At the DFT (PBEsol) level, a Nb-for-Zr substitution (Nb_Zr) (14-fold site) in Zr6Ru5Pd [#12] (1 in 12) shows a mean density of states in a window of roughly ±0.4 eV centred on EF of 0.611 states/eV per atom.

At the r2SCAN meta-GGA level, Si substituting for O (2-fold site) in palmierite-type Ba3Nb2O8 [R-3m] (1 in 32) (remark: doubtful: two programs disagree under PBEsol) shows a max. atomic spin moment ms of 0.656 μ_B.

According to HISS+SOC, Li2ZrCoCu2Al3 [#38] has a mean atomic volume of 15 A^3/atom.

At the DFT (PBEsol) level, a neutral Hf-on-Sn antisite defect (Hf_Sn) (site 1 of 2) in a sheet of HfNbSn2S8 (36-atom cell, from the pure elements) shows a formation enthalpy of -3.3 eV.

According to DFT (PBEsol), a Te-for-Br substitution (Te_Br) (next to 2 Lu) in a sheet of LuScS2Br2 (1 in 12) has a net μ_spin per cell of 1 μ_B and a max. atomic spin moment ms of 0.577 μ_B.

According to HSE06 hybrid DFT, a Gd-for-Ba substitution (Gd_Ba) (site 1 of 3) in Ba5Ta4O15 [#164] (1 in 5) has a calculated HOMO-LUMO gap of 0.000 eV.

At the r2SCAN meta-GGA level, Bi substituting for Pb in FrPbF3 [R3c] (1 in 6) shows an a of 6.936 Å, a c lattice constant of 16.27 Å, a ⟨d⟩ from the doped site to its 6 NNs of 2.413 Å and a volume change per atom of -0.318 %.

At the WC level, Mg4CdBeS3Te3 [#8] shows a mean atomic volume of 26 A^3/atom.